Calculated properties

Calculations on the 36 Zn atoms in amorphous ternary oxide containing indium and zinc in a mole ratio of 1 to 1 (defect-free, quenched sample 7) with HSE06 on r2SCAN geometries (remark: such values missed their lab check; a learned potential made the glass) yield a mean size of the quadrupole coupling C_Q of ⁶⁷Zn (over all) of 21.3 MHz and a mean size of the quadrupole coupling C_Q of ⁶⁷Zn (over the 35 bonded to 4 O) of 21.0 MHz.